Simulation summary

aluminum nitride (AlN), nitrogen–zirconium complex (N_i–Zr_Al), charge +1, spin 1/2, about C1 symmetry, nucleus: Al with 4 N at 1.79 to 1.86 Å, 1.79 Å from the atom with the most spin / HSE (remark: the isotropic part lacks core polarization) / isotropic ²⁷Al HFCC: -14.2 MHz / axial part b of the aluminum-27 hyperfine interaction (A∥ = A_iso + 2b): 1.38 MHz